Within r²SCAN, CaNiRuSi<sub>2</sub> (I-4m2) (remark: without LO-TO splitting) is found to have a maximum zone-center phonon frequency (no LO-TO splitting) of 408 cm⁻¹.

Within r²SCAN, Mg<sub>3</sub>Zn<sub>3</sub>SiO<sub>8</sub> (C2/m) (remark: without LO-TO splitting) is found to have a maximum zone-center phonon frequency (no LO-TO splitting) of 651 cm⁻¹.

MgPtRhIn (F-43m) was studied in HSE06 (remark: without LO-TO splitting), where its maximum zone-center phonon frequency (no LO-TO splitting) equals 276 cm⁻¹.

Cd5S2Te3 (Imm2) was studied in PBEsol (remark: without LO-TO splitting), where its maximum zone-center phonon frequency (no LO-TO splitting) equals 264 cm⁻¹.

TiNbSnC (P-3m1) was studied in PBEsol (remark: without LO-TO splitting), where its maximum zone-center phonon frequency (no LO-TO splitting) equals 659 cm⁻¹.

Within PET-OMat-S (machine-learned potential), YAgSe<sub>2</sub> (P2<sub>1</sub>2<sub>1</sub>2<sub>1</sub>) (remark: without LO-TO splitting) is found to have a maximum zone-center phonon frequency (no LO-TO splitting) of 215 cm⁻¹.

Within r²SCAN, Ag<sub>2</sub>HgGeS<sub>2</sub>Se<sub>2</sub> (Fmm2) (remark: without LO-TO splitting) is found to have a maximum zone-center phonon frequency (no LO-TO splitting) of 348 cm⁻¹.

Within HSE06, Mg2LaBiO6 (R-3) (remark: without LO-TO splitting) is found to have a maximum zone-center phonon frequency (no LO-TO splitting) of 658 cm⁻¹.